First-principles data

crystal & system & functional & remark & result \\
\hline
methylated amorphous SiO2 (a model of SiOCH), with 2.8 Si-CH3 and 1.4 OH per nm² & bis(ethylcyclopentadienyl)ruthenium adsorbed on a full inhibitor layer of 1,3-diisopropylimidazol-2-ylidene (bound by IiPr + H* → C9H17N2*; 0.7 per nm²), 1.45 nm² cell, gas at 10 Pa & transition-state theory on ωB97M-V//r2SCAN+rVV10 & not checked against measurements; one patch of a glass that a learned potential made; the slab may have a lower form; with estimated vibrations & log10 of the equilibrium site occupancy (fraction of sites) by the intact molecule at 250 °C, neglecting reactions -6.0 \\
β-phase Si₃N₄(0001) covered by 6.0 OH and 6.0 NH per nm² & tetrakis(dimethylamido)molybdenum adsorbed, surface cell area 1.50 nm², p = 10 Pa & transition-state theory on ωB97M-V//r2SCAN+rVV10 & not checked against measurements; the slab has a lower form & log10 of the equilibrium site occupancy (fraction of sites) by the intact molecule at 250 °C, neglecting reactions -6.0 \\
a-Al₂O₃ slab with 7.2 surface OH per nm² & MoO2Cl2 adsorbed on a full inhibitor layer of butyltrihydroxysilane (bound by Si(nBu)(OH)3 + OH* → SiC4H11O3* + H2O; 3.6 per nm²), surface cell area 1.11 nm², p = 10 Pa & transition-state theory on optB88-vdW//r2SCAN+rVV10 & not checked against measurements; one patch of a glass that a learned potential made; the slab has a lower form; with estimated vibrations & log10 of the equilibrium site occupancy (fraction of sites) by the intact molecule at 400 °C, neglecting reactions -7.9 \\
clean W(110) & bis(cyclopentadienyl)dimethylhafnium adsorbed on a full inhibitor layer of 3-hexyne (bound by hexyne → C6H9* + ½ H2; 3.4 per nm²), surface cell area 1.48 nm², p = 10 Pa & transition-state theory on r2SCAN+rVV10 & not checked against measurements; with estimated vibrations & log10 of the equilibrium site occupancy (fraction of sites) by the intact molecule at 250 °C, neglecting reactions -8.7 \\
clean Cu(111) & tetrakis(dimethylamido)hafnium adsorbed on a full inhibitor layer of benzenethiol (bound by PhSH → C6H5S* + ½ H2; 5.4 per nm²), surface cell area 1.48 nm², p = 10 Pa & transition-state theory on optB88-vdW//r2SCAN+rVV10 & not checked against measurements; with estimated vibrations & log10 of the equilibrium site occupancy (fraction of sites) by the intact molecule at 250 °C, neglecting reactions -7.5 \\
TiN(111) capped by 1 ML O in the next-layer N positions, with one in three O bearing H & (dimethylamino)trimethylsilane adsorbed, surface cell area 0.93 nm², p = 10 Pa & transition-state theory on optB88-vdW//r2SCAN+rVV10 & not checked against measurements & log10 of the equilibrium site occupancy (fraction of sites) by the intact molecule at 250 °C, neglecting reactions -1.9 \\
clean (001) surface of C54-TiSi₂ & tricarbonyl(trimethylenemethane)ruthenium adsorbed on a full inhibitor layer of (dimethylamino)trimethylsilane (bound by SiMe3(NMe2) → SiC3H9* + C2H6N*; 1.3 per nm²), surface cell area 1.57 nm², p = 10 Pa & transition-state theory on rev-vdW-DF2//r2SCAN+rVV10 & not checked against measurements; the slab has a lower form; with estimated vibrations & log10 of the equilibrium site occupancy (fraction of sites) by the intact molecule at 250 °C, neglecting reactions -9.9 \\
clean Ru(0001) & HfI4 adsorbed on a full inhibitor layer of butanethiol (bound by BuSH → C4H9S* + ½ H2; 5.7 per nm²), surface cell area 1.57 nm², p = 10 Pa & transition-state theory on rev-vdW-DF2//r2SCAN+rVV10 & not checked against measurements; with estimated vibrations & log10 of the equilibrium site occupancy (fraction of sites) by the intact molecule at 250 °C, neglecting reactions -11.0 \\
clean Mo(110) & MoO2Cl2 adsorbed on a full inhibitor layer of benzotriazole (bound by benzotriazole → C6H5N3*; 2.0 per nm²), surface cell area 1.54 nm², p = 10 Pa & transition-state theory on rev-vdW-DF2//r2SCAN+rVV10 & not checked against measurements; with estimated vibrations & log10 of the equilibrium site occupancy (fraction of sites) by the intact molecule at 400 °C, neglecting reactions 0.0 \\
a-HfO₂ slab with 6.7 surface OH per nm² & 1,3-dimethylimidazol-2-ylidene adsorbed, surface cell area 1.19 nm², p = 10 Pa & transition-state theory on r2SCAN+rVV10 & not checked against measurements; one patch of a glass that a learned potential made & log10 of the equilibrium site occupancy (fraction of sites) by the intact molecule at 250 °C, neglecting reactions 0.0 \\
Si(100)-(2×1), with one H on each dimer atom & HfI4 adsorbed, 1.18 nm² cell, gas at 10 Pa & transition-state theory on ωB97M-V//r2SCAN+rVV10 & not checked against measurements & log10 of the equilibrium site occupancy (fraction of sites) by the intact molecule at 250 °C, neglecting reactions -8.6 \\
hydroxylated m-ZrO₂(-111) surface (4.5 bridging OH/nm²) & MoO2Cl2 adsorbed on a full inhibitor layer of butanal (bound by butanal + H* → C4H9O*; 3.0 per nm²), surface cell area 1.33 nm², p = 10 Pa & transition-state theory on rev-vdW-DF2//r2SCAN+rVV10 & not checked against measurements; it binds more strongly between the inhibitors; rates may be too high at low temperature; with estimated vibrations & log10 of the equilibrium site occupancy (fraction of sites) by the intact molecule at 400 °C, neglecting reactions -6.5 \\
a-WO₃ with 4.1 OH/nm² (W native oxide model) & (benzene)(1,3-cyclohexadiene)ruthenium adsorbed, surface cell area 1.46 nm², p = 10 Pa & transition-state theory on r2SCAN+rVV10 & not checked against measurements; one patch of a glass that a learned potential made & log10 of the equilibrium site occupancy (fraction of sites) by the intact molecule at 250 °C, neglecting reactions -5.7 \\